fluorine substituting for oxygen in amorphous InGaZnO₄ generated with a cooling rate of 3 K/ps (on the oxygen site formerly bound to gallium at 1.85 Å, zinc at 1.97 and 2.14 Å and indium at 2.21 Å) was studied in HSE06 (remark: a learned potential made the glass; not checked against measurements; one site in one model), where its energy change on filling the oxygen vacancy from ½F₂ (charge 0 before and +1 after, Fermi level at the conduction band edge, negative if favourable) equals -4.51 eV and its energy change on filling the oxygen vacancy from ½F₂ (charge +2 before and +1 after, Fermi level at the conduction band edge, negative if favourable) equals -4.66 eV. fluorine incorporated in place of oxygen in an amorphous oxide of In, Ga and Zn in the atomic ratio 1:3:2 (oxygen site, original nearest neighbors: Ga 1.84 Å, Zn 1.88 Å, In 2.22 Å) was studied in r²SCAN (remark: a learned potential made the glass; not checked against measurements; one site in one model), where its energy change on filling the oxygen vacancy from ½F₂ (charge 0 before and +1 after, Fermi level at the conduction band edge, negative if favourable) equals -4.55 eV and its energy change on filling the oxygen vacancy from ½F₂ (charge +2 before and +1 after, Fermi level at the conduction band edge, negative if favourable) equals -4.96 eV. nitrogen incorporated in place of oxygen in an amorphous oxide of In, Ga and Zn in the atomic ratio 1:4:1 (on a fourfold-coordinated O site with Ga (1.85, 1.90, 2.13 Å) and Zn (2.20 Å) neighbors in the pristine host) was studied in HISS (remark: a learned potential made the glass; not checked against measurements, and a related check on crystals missed; one site in one model), where its energy change on filling the oxygen vacancy from ½N₂ (charge 0 before and -1 after, Fermi level at the conduction band edge, negative if favourable) equals -0.92 eV and its energy change on filling the oxygen vacancy from ½N₂ (charge +2 before and -1 after, Fermi level at the conduction band edge, negative if favourable) equals -1.82 eV.